MgY3Ir2 (space group P4/mmm) by r2SCAN+rVV10 -> mean density of states in a window of roughly ±0.2 eV centred on E_F 0.541 states/eV per atom
WTa2ZrC4 (11-20) (space group R3m, no. 160), 6.3 Å slab by optB88-vdW -> mean density of states in a window of roughly ±0.2 eV centred on E_F 0.451 states/eV per atom